First-principles data

Nb2Co3Ge (21-30) in P63/mmc, NM calculation
functional: DFT (PBEsol)
surface energy: 2.7 J/m2

Gd3Pt4Zn4 in Immm, (001) surface
functional: DFT (r2SCAN)
surface energy: 1.2 J/m2

pyrite-type GeN2 (320)
functional: r2SCAN+rVV10
remark: may be polar
surface energy: 3.0 J/m2

LaMnSbO6 (11-22) in P312
functional: r2SCAN+U
surface energy: 1.2 J/m2

Ni2ZnSb in Fm-3m, (110) surface, no spin
functional: DFT (r2SCAN)
surface energy: 0.8 J/m2

CdZn7Sn8As16 (103) in I-4
functional: DFT (r2SCAN)
remark: may be polar
surface energy: 0.8 J/m2

AgIn5S8 in F-43m, (310) surface
functional: DFT (r2SCAN)
remark: perhaps lowered by a distortion
surface energy: 0.5 J/m2

MnFeB2 (001) in Amm2
functional: DFT (r2SCAN)
surface energy: 2.5 J/m2

Y2Zr2N3 (201) in C2/m
functional: DFT (PBEsol)
surface energy: 1.8 J/m2

BaAl3Sn (100) in I4mm
functional: DFT (r2SCAN)
surface energy: 0.6 J/m2

Ag16BiIn15Se16S16 (201) in C2
functional: DFT (r2SCAN)
surface energy: 0.4 J/m2

Ag16Al15AsTe8Se24 in P1, (1-10) surface
functional: DFT (r2SCAN)
surface energy: 0.4 J/m2

Ni4Pt5 (001) in I4/mmm
functional: r2SCAN+rVV10
surface energy: 2.2 J/m2

Zr2Se (102) in Pnma
functional: DFT (r2SCAN)
surface energy: 1.3 J/m2

Y2Ge (100) in Pnma
functional: DFT (r2SCAN)
surface energy: 1.0 J/m2

Fe2Co3Si (11-20) in P-3m1
functional: DFT (r2SCAN)
surface energy: 2.5 J/m2